## Y2V2O7 (space group Fd-3m)
DFT (PBEsol) results
volume: 11.2 Å^3/atom